At the r2SCAN level, SrMgAg2Sn2 intermetallic [#164] shows a DOS at E_F with SOC of 0.41 per eV per atom.
According to r2SCAN, Mg3AgZn8 intermetallic [#156] has a real part of the dielectric function at 633 nm of -25 and an imaginary permittivity ε″ at 633 nm of 42.
According to r2SCAN, CePt2In2 intermetallic [#11] has a Ce 5d projected DOS at the Fermi level (states/eV per Ce atom) of 0.42, a Ce 4f projected DOS at the Fermi level (states/eV per Ce atom) of 1.66, a Pt 5d projected DOS at the Fermi level (states/eV per Pt atom) of 0.18, an In 5s projected DOS at the Fermi level (states/eV per In atom) of 0.035 and an In 5p projected DOS at the Fermi level (states/eV per In atom) of 0.31.
According to r2SCAN, Y4ScMg5 [P4/mmm] has an EFG V_zz (Sc) of 0.41 ×10²¹ V/m², an EFG asymmetry (Sc) of 0.00, an absolute value of eQV_zz/h at the scandium nucleus of 2.17 MHz and a max. NQR freq. (Sc) of 0.465 MHz.
At the r2SCAN level, the thallium lead indium fluoride TlPbInF6 [#74] shows a number of 6s electrons per thallium atom in filled states of 1.9, a VBM-referenced center of mass of the occupied Tl 6s partial DOS of -1.99 eV, a number of 6p electrons per thallium atom in filled states of 0.3, a VBM-referenced center of mass of the occupied Tl 6p partial DOS of -2.54 eV, a number of 6s electrons per lead atom in filled states of 1.9 and a VBM-referenced center of mass of the occupied Pb 6s partial DOS of -4.59 eV.
At the r2SCAN level, LaScGa intermetallic [#129] shows a volume per atom of 26.8 A^3/atom.
At the r2SCAN level, CuAu4Zn5 intermetallic [#123] shows a density of states at the Fermi level of 0.23 per eV per atom.
At the HSE06 level, the sodium silver nickel chloride Na2Ag2NiCl6 [#12] shows a calculated minimum vertical gap between the valence and conduction bands of 3.63 eV.